First-principles data

sodium trithiophosphate (Na₃POS₃) (Cmc2₁) by DFT-r2SCAN → net spin moment 0.00 μ_B/atom